First-principles data

| Compound | Space group | Case | Theory | Remark | Result |
|---|---|---|---|---|---|
| tetragonal TiNiC2 | No. 129 | - | r2SCAN meta-GGA | - | E_form -0.26 eV/atom |
| orthorhombic Ba2TiOS3 | No. 71 | cell parameters taken from Ba2HfOS3 | rSCAN | - | calculated bandgap energy 1.07 eV |
| tetragonal Nb8Re | No. 139 | - | GFN1-xTB (tight binding) | - | volume 18.5 Å^3/atom |
| trigonal V2S3Se | No. 156 | cell parameters taken from Cr2S3Se | rev-vdW-DF2 | - | density of electronic states g(E) within roughly 0.2 eV on either side of the Fermi level 0.790 states/eV per atom; spin polarization around the Fermi energy -3.47 %; largest on-site spin moment 0.504 μB |
| orthorhombic Pt3Ag5 | No. 65 | - | DFT (PBEsol) | - | volume 15.9 Å^3/atom |
| monoclinic CCl3F3Ge | No. 12 | ε_[100] = +3%, uniaxial | SevenNet-l3i5+D3(BJ) (machine-learned potential) | - | volume 22.5 Å^3/atom |
| PrFeSiGe | Amm2 | -3% uniaxial strain along [001], other dimensions held | MACE-MPA-0 (machine-learned potential) | - | E_strained − E_unstrained 9.534 meV per atom; stress along the uniaxial loading direction (positive for tension) -5.872 GPa |
| tetragonal MnAg5Al | No. 123 | - | TM | - | density of electronic states g(E) within roughly 0.4 eV on either side of the Fermi level 0.412 states/eV per atom; largest on-site spin moment 4.141 μB |
| tetragonal TiRuFe2 | No. 123 | cell parameters taken from VRuFe2 | revTPSS | - | magnetic moment per atom 0.74 μB/atom |
| triclinic AlAsSSe3 | No. 1 | - | MACE-MPA-0+D3(BJ) (machine-learned potential) | - | lowest Γ-point phonon frequency excluding acoustic modes (imaginary reported as negative) 53.74 1/cm |
| orthorhombic Y2Sc2BiS3 | No. 65 | - | r2SCAN meta-GGA | - | volume 21.9 Å^3/atom |
| Hg2Zn2STe3 | R3m | - | Stillinger-Weber (force field) | without LO-TO splitting | highest optical phonon frequency at Γ 388 1/cm |